DFT results

crystal & system & functional & remark & relative energy of substitutional Zn, referenced to the most stable Zn state there [eV] & excess energy of the Zn_Cu–V_Cu defect complex over the most favorable Zn state there [eV] & relative energy of the Zn interstitial or interstitialcy, referenced to the most stable Zn state there [eV] \\
\hline
Zn diffusion along the coincidence interface of Cu(111) with O-terminated α-quartz SiO2(0001) & matched at 4:1 surface cells, rotated by 0°, SiO2 strained by 2.8% and 2.8% & r²SCAN & this method missed its lab check; an idealized interface & 0.00 & 0.05 & 0.33 \\